Simulation summary

When a Zn atom (bonded to 4 O at 1.89 to 1.96 Å) in InGaZnO4 in a low-density amorphous state at 4.75 g/cm³ (pristine structure from quench run 8) is calculated with LAK on r2SCAN geometries (remark: such values missed their lab check; a learned potential made the glass), the quadrupole coupling C_Q of ⁶⁷Zn is 14.3 MHz.